{"compound": "elementary step cyclo[CCH2CH2CHCHCH2CH2CH]* → cyclo[CCCH2CH2CHCHCH2CH2]* + H* on the Ru(0001) surface", "method": "optB88-vdW//rev-vdW-DF2", "remark": "the same calculation in rev-vdW-DF2 missed its lab check", "energy barrier for the surface reaction from the adsorbed initial state [eV]": 0.08}
{"compound": "monoclinic HfO2", "system": "tantalum-on-hafnium substitution, charge 0, spin 1/2, about C1 symmetry, nucleus: Ta with 7 O at 2.01 to 2.22 Å, part of the defect and with the most spin", "method": "PBEsol on HSE06 geometries", "remark": "transition-metal guests' couplings missed their lab check; much of the isotropic part may be the PAW potential's error; the PAW potential made test molecules' isotropic parts too large; the orbital term is left out, and may be large; the isotropic part lacks core polarization", "isotropic part a_iso of the ¹⁸¹Ta hyperfine tensor [MHz]": -267}